Within DFT-PBEsol, a free-standing 2D crystal of ordered Sn0.5Ge0.5STe0.25Se0.75 is found to have an average nearest-neighbor distance ⟨d_NN⟩ of 2.528 Å, a geometric thickness (center to center of the outermost atoms) of 3.308 Å, an a-axis lattice constant of 7.193 Å, a lattice parameter b of 12.66 Å, an average distance between Se and its 3 nearest neighbours of 2.611 Å and an average distance between Te and its 3 nearest neighbours of 2.826 Å. ordered ZnGeAs0.5P1.5 in C2, #5 was studied in PET-OMat-S (machine-learned potential), where its incompressibility equals 69 GPa. ordered Al0.25In0.75P0.5As0.25Sb0.25 in Cm, #8 was studied in PET-OMAD-S (machine-learned potential), where its longitudinal sound velocity v_l (polycrystalline) equals 4.349 km/s, its transverse acoustic velocity v_T in polycrystalline form equals 2.316 km/s and its Debye temperature from elastic constants equals 257.3 K. Within DFT (LDA), a sheet of HfTe2 in P-3m1 (3 layers) is found to have an energy of cleavage of 0.32 J m⁻². A (10-10)-oriented surface of NiAs-type CrSb (10.3 Å thick film) was studied in DFT-PBE, where its electron work function equals 4.79 eV. HfO4W in Pc, #7 was studied in DFT-r2SCAN, where its a-axis lattice constant equals 5.022 Å, its lattice parameter b equals 5.043 Å, its lattice constant c equals 5.290 Å, its calculated density equals 10.80 g/cm^3, its average nearest-neighbor distance ⟨d_NN⟩ equals 2.047 Å and its lattice angle β of the conventional cell equals 102.0 degrees. Within DFT-PBEsol, ordered AlAs0.5P0.5 in P-4m2, #115 is found to have a Hill-averaged shear modulus G_H of 42.28 GPa, a Young's modulus (Voigt–Reuss–Hill average) of 107.7 GPa, an alloy formation enthalpy from the F-43m parent compounds AlAs and AlP of 6.752 meV per atom, a Voigt-Reuss-Hill Poisson ratio ν_VRH of 0.274, a longitudinal sound velocity v_l (polycrystalline) of 6.663 km/s and a transverse acoustic velocity v_T in polycrystalline form of 3.719 km/s. A neutral Ge vacancy (next to 2 Pd, 4 Pt and 2 Si) in PtPdGeSi in Pm (32-atom cell) was studied in DFT (LDA), where its density of states within about 0.4 eV of the Fermi energy equals 0.257 states/eV per atom. Within DFT-PBE, silicon replacing phosphorus (next to 3 Al and 1 In) in AlAsIn2P2 in P3m1, #156 (1 in every 8 substituted) is found to have an a-axis lattice constant of 4.146 Å, a lattice constant c of 10.30 Å, a mean dopant–neighbour distance over the 4 closest atoms of 2.505 Å and a relative variation of the volume per atom of 0.614 %. Within rev-vdW-DF2, a neutral missing bismuth atom in rucklidgeite (Bi2PbTe4) in R-3m, #166 (28-atom cell, chemical potentials of the pure elements) is found to have an E_f of 2.46 eV. Within DFT-PBEsol, a (0 1 0)-oriented surface of ordered Sb2Se1.5Te1.5 in C2/m, #12 (6.2 Å thick film) (remark: doubtful: the cell's symmetry or starting geometry may have kept it from a lower structure) is found to have an average nearest-neighbor distance ⟨d_NN⟩ of 2.692 Å, a slab thickness between the outermost nuclei of 4.322 Å and a smallest interatomic separation of 2.494 Å. Within DFT-PBE, a neutral missing gallium atom (site 1 of 4) in B2Ga4P5Sb in P3m1, #156 (36-atom supercell) is found to have a density of states within about 0.4 eV of the Fermi energy of 0.161 states/eV per atom. Within PBE+D3(BJ), a free-standing 2D crystal of MoSTe in P6_3mc, #186 (2-layer stack) is found to have an average nearest-neighbor distance ⟨d_NN⟩ of 2.518 Å, a geometric thickness (center to center of the outermost atoms) of 9.840 Å and an avg. interlayer spacing of 6.447 Å. Within PBEsol0, Ga2InN6Sc3 in Cm, #8 is found to have a calculated widest gap in the density of states around E_F of 3.239 eV and a calculated gap between the highest occupied and lowest unoccupied levels of 3.239 eV. Within SevenNet-l3i5 (machine-learned potential), a (1 1 0)-oriented surface of AgCdIn in Fmmm, #69 (4.7 Å thick film) is found to have a surface energy γ of 0.41 J m⁻². Ba substituting for Y (site 2 of 2) in Y2ScInN4 in Cm (25% Ba) was studied in mBJ, where its total magnetization of the cell equals 1 Bohr magnetons and its largest atomic spin magnetic moment equals 0.438 Bohr magnetons. The (001) surface of KNa2SbS4 in I-42m (7.8 Å film) was studied in DFT-r2SCAN, where its VBM depth below vacuum equals 6.52 eV. Sb substituting for S in B2S2Te in I41md (1 in 12) was studied in PBE+D3(BJ) (remark: doubtful: it includes the strain energy of another functional's geometry), where its substitution energy equals 2.24 eV. Within SCAN, the (11-20) surface of PbSnSTe in R3m (8.6 Å film) is found to have a VBM depth below vacuum of 4.65 eV. Within DFT-PBEsol, Cl substituting for O in Si2N2O in Cmc21 (1 in 6) is found to have a substitution energy of 6.43 eV. Within SevenNet-0 (machine-learned potential), Al4N5Y in I4/m, #87 is found to have a highest zone-center phonon frequency of the computed cell of 756.0 cm-1. A (11-20)-oriented surface of ordered Cd0.4Zn0.6S in R3m, #160 (5.9 Å thick film) was studied in DFT-PBEsol, where its VBM depth below vacuum equals 6.10 eV. Within DFT-HSE06, a (1 1 0)-oriented surface of 3C-AlN (6.2 Å thick film) is found to have an electron affinity of 2.79 eV. Measurements on AlN (phase not stated) find an electron affinity of 1.9 eV (clean surface, approximate). Within MACE-MPA-0 (machine-learned potential), GeMgO4Zn in C2/m, #12 is found to have a cell volume per atom of 11.6 Å³ per atom.